Formula	Symmetry	Case	Theory	Remark	Result
hafnium silicate (HfSiO₄)	I4₁/amd, no. 141	Al_Si, chemical potentials referenced to the elemental phases	rev-vdW-DF2 with HSE06 band edges	not checked against measurements	defect formation enthalpy with the Fermi energy at midgap 0.32 eV; equilibrium charge state for a mid-gap Fermi level -1 e
2H-tungsten diselenide	P6₃/mmc, no. 194	Cᵢ, chemical potentials referenced to the elemental phases	rev-vdW-DF2 with HSE06 band edges	a lower state may be missing; not checked against measurements	defect formation enthalpy with the Fermi energy at midgap 3.28 eV; equilibrium charge state for a mid-gap Fermi level 0.00 e
ZnTe	F-43m	interstitial Cr, with the pure elements as reservoirs	HSE06	a lower state may be missing; a hybrid suits this metal reservoir poorly; not checked against measurements	defect formation enthalpy with the Fermi energy at midgap 1.35 eV; equilibrium charge state for a mid-gap Fermi level 1 e; formation energy at the VBM for charge state +2 0.02 eV; formation energy at the VBM for charge state +1 0.18 eV
ordered In₀.₇₅Al₀.₂₅As	P4̄3m, no. 215	Y_In, ordered compound, μi set to the pure elements	rev-vdW-DF2 with HSE06 band edges	not checked against measurements	defect formation enthalpy with the Fermi energy at midgap -1.00 eV; equilibrium charge state for a mid-gap Fermi level 0.00 e